Simulation summary

## Nb3 O6 Zr1 (space group No. 148)
MACE-MPA-0 (machine-learned potential) results
shear modulus (VRH average): 49.01 GPa
Young's modulus (Voigt–Reuss–Hill average): 130.0 GPa
elastic stiffness c11: 184.5 GPa
elastic stiffness c12: 92.03 GPa
elastic stiffness c13: 94.93 GPa
elastic stiffness c33: 191.3 GPa

## Cu11 Rh1 (space group No. 12)
PET-OMat-S (machine-learned potential) results
shear modulus (VRH average): 51.41 GPa
Young's modulus (Voigt–Reuss–Hill average): 138.4 GPa
ν_VRH: 0.346
polycrystalline P-wave velocity: 4.864 km/s
S-wave velocity of the polycrystalline material: 2.363 km/s
elastic Debye temperature θ_D: 344.8 K

## Al1 Ga3 P1 Sb3 (space group No. 25)
PBEsol results
shear modulus (VRH average): 33.62 GPa
Young's modulus (Voigt–Reuss–Hill average): 84.61 GPa
ν_VRH: 0.259
Vickers hardness H_V from an empirical formula: 5.076 GPa
polycrystalline P-wave velocity: 4.550 km/s
S-wave velocity of the polycrystalline material: 2.597 km/s

## Al1 Ir2 Sc1 (space group No. 225), lattice parameters set to ScIr2Cd values
PET-MAD-S 1.6 (machine-learned potential) results
shear modulus (VRH average): 81.79 GPa
Young's modulus (Voigt–Reuss–Hill average): 204.9 GPa
elastic stiffness c11: 255.1 GPa
elastic stiffness c12: 79.59 GPa
elastic stiffness c44: 78.03 GPa
ν_VRH: 0.253

## BaCaCu4O6 (space group P21/m), on the lattice of CaPbCu4O6
SevenNet-l3i5 (machine-learned potential) results
shear modulus (VRH average): 20.52 GPa
Young's modulus (Voigt–Reuss–Hill average): 55.01 GPa
ν_VRH: 0.340
polycrystalline P-wave velocity: 3.958 km/s
S-wave velocity of the polycrystalline material: 1.947 km/s
elastic Debye temperature θ_D: 273.4 K

## Al1 H1 P1 Rb1 (space group No. 186)
r2SCAN results
shear modulus (VRH average): 27.50 GPa
Young's modulus (Voigt–Reuss–Hill average): 67.80 GPa
elastic stiffness c11: 92.35 GPa
elastic stiffness c12: 34.38 GPa
elastic stiffness c13: 19.71 GPa

## Hf2ZrCrN4 (space group Pmmm)
PET-OMat-S (machine-learned potential) results
shear modulus (VRH average): 125.6 GPa
Young's modulus (Voigt–Reuss–Hill average): 323.4 GPa
ν_VRH: 0.287
polycrystalline P-wave velocity: 6.391 km/s
S-wave velocity of the polycrystalline material: 3.491 km/s
elastic Debye temperature θ_D: 518.0 K

## Pd8 Zr1 (space group No. 139)
GFN1-xTB (tight binding) results
shear modulus (VRH average): 38.15 GPa
Young's modulus (Voigt–Reuss–Hill average): 104.7 GPa
elastic stiffness c11: 204.0 GPa
elastic stiffness c12: 87.57 GPa
elastic stiffness c13: 117.4 GPa
elastic stiffness c33: 172.0 GPa

## Mo5 Ni1 (space group No. 65)
SevenNet-l3i5 (machine-learned potential) results
shear modulus (VRH average): 40.11 GPa
Young's modulus (Voigt–Reuss–Hill average): 113.7 GPa
ν_VRH: 0.417
polycrystalline P-wave velocity: 5.369 km/s
S-wave velocity of the polycrystalline material: 2.023 km/s
elastic Debye temperature θ_D: 275.9 K

## Gd1 Ge2 Mg4 Ni1 (space group No. 166)
MACE-MPA-0 (machine-learned potential) results
shear modulus (VRH average): 24.13 GPa
Young's modulus (Voigt–Reuss–Hill average): 62.84 GPa
elastic stiffness c11: 92.56 GPa
elastic stiffness c12: 40.48 GPa
elastic stiffness c13: 37.05 GPa
elastic stiffness c33: 68.01 GPa

## Ag2 Br4 Zn1 (space group No. 39)
PET-MAD-S 1.6 (machine-learned potential) results
shear modulus (VRH average): 4.02 GPa
Young's modulus (Voigt–Reuss–Hill average): 11.17 GPa
ν_VRH: 0.387
polycrystalline P-wave velocity: 2.140 km/s
S-wave velocity of the polycrystalline material: 0.917 km/s
elastic Debye temperature θ_D: 99.55 K

## Al1 B3 N4 (space group No. 38)
PBEsol results
shear modulus (VRH average): 214.6 GPa
Young's modulus (Voigt–Reuss–Hill average): 522.3 GPa
ν_VRH: 0.217
Vickers hardness H_V from an empirical formula: 32.40 GPa
polycrystalline P-wave velocity: 13.19 km/s

## Ga1 Pu3 (space group No. 99)
PET-OMat-S (machine-learned potential) results
shear modulus (VRH average): 34.91 GPa
Young's modulus (Voigt–Reuss–Hill average): 85.33 GPa
elastic stiffness c11: 137.9 GPa
elastic stiffness c12: 23.82 GPa
elastic stiffness c13: 33.84 GPa
elastic stiffness c33: 49.96 GPa

## Ga2Al2NSb3 (space group C2)
MACE-MPA-0 (machine-learned potential) results
shear modulus (VRH average): 26.24 GPa
Young's modulus (Voigt–Reuss–Hill average): 69.46 GPa
ν_VRH: 0.323
polycrystalline P-wave velocity: 4.471 km/s
S-wave velocity of the polycrystalline material: 2.285 km/s
elastic Debye temperature θ_D: 265.5 K

## Br2 I2 Rb2 Sn1 (space group No. 139), lattice parameters set to Rb2GeBr2I2 values
PET-OMAD-S (machine-learned potential) results
shear modulus (VRH average): 5.58 GPa
Young's modulus (Voigt–Reuss–Hill average): 15.55 GPa
elastic stiffness c11: 63.75 GPa
elastic stiffness c12: 10.60 GPa
elastic stiffness c13: 9.43 GPa
elastic stiffness c33: 38.16 GPa

## Au1 Ir2 Zr1 (space group No. 123)
PET-OMAD-S (machine-learned potential) results
shear modulus (VRH average): 126.3 GPa
Young's modulus (Voigt–Reuss–Hill average): 322.2 GPa
elastic stiffness c11: 378.1 GPa
elastic stiffness c12: 165.9 GPa
elastic stiffness c13: 173.7 GPa
elastic stiffness c33: 374.7 GPa

## Cu5 Ir1 (space group No. 155)
PET-OMat-S (machine-learned potential) results
shear modulus (VRH average): 54.04 GPa
Young's modulus (Voigt–Reuss–Hill average): 146.6 GPa
elastic stiffness c11: 254.2 GPa
elastic stiffness c12: 146.9 GPa
elastic stiffness c13: 109.0 GPa
elastic stiffness c33: 286.9 GPa

## Al3 As3 In4 Sb4 (space group No. 44)
PET-OMat-S (machine-learned potential) results
shear modulus (VRH average): 24.15 GPa
Young's modulus (Voigt–Reuss–Hill average): 61.81 GPa
ν_VRH: 0.280
Vickers hardness H_V from an empirical formula: 3.646 GPa
polycrystalline P-wave velocity: 4.045 km/s
S-wave velocity of the polycrystalline material: 2.237 km/s

## Ba1 Hf1 O8 V2 (space group No. 164)
CHGNet 0.3.0 (machine-learned potential) results
shear modulus (VRH average): 19.32 GPa
Young's modulus (Voigt–Reuss–Hill average): 51.26 GPa
elastic stiffness c11: 94.96 GPa
elastic stiffness c12: 53.08 GPa
elastic stiffness c13: 27.41 GPa
elastic stiffness c33: 60.20 GPa

## vanadyl phosphate (space group No. 129), initial symmetry P4/n
PBEsol results
shear modulus (VRH average): 33.12 GPa
Young's modulus (Voigt–Reuss–Hill average): 81.77 GPa
elastic stiffness c11: 256.7 GPa
elastic stiffness c12: 86.53 GPa
elastic stiffness c13: 15.91 GPa

## Cd7 Hg1 S6 Se2 (space group No. 156)
Stillinger-Weber (force field) results
shear modulus (VRH average): 36.29 GPa
Young's modulus (Voigt–Reuss–Hill average): 90.39 GPa
elastic stiffness c11: 109.7 GPa
elastic stiffness c12: 35.32 GPa
elastic stiffness c13: 31.82 GPa
elastic stiffness c33: 114.9 GPa

## Ir1 Pd3 (space group No. 221)
SOGGA results
shear modulus (VRH average): 103.2 GPa
Young's modulus (Voigt–Reuss–Hill average): 273.4 GPa
elastic stiffness c11: 348.1 GPa
elastic stiffness c12: 216.8 GPa
elastic stiffness c44: 139.7 GPa
ν_VRH: 0.325

## Cr6InP (space group Pm-3)
r2SCAN results
shear modulus (VRH average): 106.1 GPa
Young's modulus (Voigt–Reuss–Hill average): 270.4 GPa
elastic stiffness c44: 101.1 GPa
S-wave velocity of the polycrystalline material: 3.709 km/s
elastic Debye temperature θ_D: 532.4 K

## Ge2 Te7 Ti2 (space group No. 12)
PET-OMat-S (machine-learned potential) results
shear modulus (VRH average): 8.93 GPa
Young's modulus (Voigt–Reuss–Hill average): 23.50 GPa
ν_VRH: 0.317
polycrystalline P-wave velocity: 2.494 km/s
S-wave velocity of the polycrystalline material: 1.292 km/s
elastic Debye temperature θ_D: 135.6 K

## Mg1 Pd2 Zr1 (space group No. 194)
EAM (force field) results
remark: doubtful: it relaxed to a cell whose proportions differ from the given one's by over 8%
shear modulus (VRH average): 25.15 GPa
Young's modulus (Voigt–Reuss–Hill average): 70.50 GPa
energy difference ΔE with respect to the Fm-3m phase: 170.7 meV/atom
ν_VRH: 0.402
polycrystalline P-wave velocity: 4.634 km/s
S-wave velocity of the polycrystalline material: 1.879 km/s

## Ag2 Se3 Sn1 Te1 Zn1 (space group No. 8)
N12 results
shear modulus (VRH average): 15.98 GPa
Young's modulus (Voigt–Reuss–Hill average): 43.10 GPa
ν_VRH: 0.348
polycrystalline P-wave velocity: 3.441 km/s
S-wave velocity of the polycrystalline material: 1.661 km/s
elastic Debye temperature θ_D: 184.4 K

## Au6 Bi1 Ni1 (space group No. 123), lattice parameters set to Pd6NiBi values
PET-OMat-S (machine-learned potential) results
shear modulus (VRH average): 27.18 GPa
Young's modulus (Voigt–Reuss–Hill average): 78.73 GPa
elastic stiffness c11: 272.4 GPa
elastic stiffness c12: 239.4 GPa
elastic stiffness c13: 247.3 GPa
elastic stiffness c33: 266.6 GPa

## Al4 La1 Pd5 (space group No. 123)
PET-OMat-S (machine-learned potential) results
shear modulus (VRH average): 38.92 GPa
Young's modulus (Voigt–Reuss–Hill average): 105.4 GPa
elastic stiffness c11: 141.7 GPa
elastic stiffness c12: 107.7 GPa
elastic stiffness c13: 100.5 GPa
elastic stiffness c33: 187.9 GPa

## Al1 Ca1 Ga1 Pd5 (space group No. 63)
PET-OMAD-S (machine-learned potential) results
shear modulus (VRH average): 51.81 GPa
Young's modulus (Voigt–Reuss–Hill average): 136.6 GPa
highest Γ-point phonon frequency of the simulation cell: 352.8 cm⁻¹
energy relative to the I4mm ordering: -0.374 meV/atom
ν_VRH: 0.318
polycrystalline P-wave velocity: 4.644 km/s

## Fe2 Ga1 Si1 (space group No. 123)
MACE-MPA-0 (machine-learned potential) results
shear modulus (VRH average): 96.96 GPa
Young's modulus (Voigt–Reuss–Hill average): 248.7 GPa
elastic stiffness c11: 318.0 GPa
elastic stiffness c12: 142.7 GPa
elastic stiffness c13: 143.9 GPa
elastic stiffness c33: 235.8 GPa

## C4H24Cl2N8NiO8Te4 (space group P-1)
rVV10 results
shear modulus (VRH average): 10.37 GPa
Young's modulus (Voigt–Reuss–Hill average): 25.88 GPa
largest local spin magnetic moment μ_spin: 0.745 μ_B
ν_VRH: 0.248

## Ag1 Co4 Fe1 Ga2 (space group No. 123)
MACE-MPA-0 (machine-learned potential) results
shear modulus (VRH average): 53.37 GPa
Young's modulus (Voigt–Reuss–Hill average): 144.6 GPa
elastic stiffness c11: 275.0 GPa
elastic stiffness c12: 78.54 GPa
elastic stiffness c13: 157.1 GPa
elastic stiffness c33: 169.1 GPa